First-principles data

Formula	Symmetry	System	Theory	Wavenumber of the lowest-lying optical phonon at the Brillouin zone centre (negative if imaginary) [cm^-1]
PdAuNiSn2	P3m1, #156	ε_biax = +0.5% in the (10-10) plane	MACE-MPA-0 (machine-learned potential)	55.64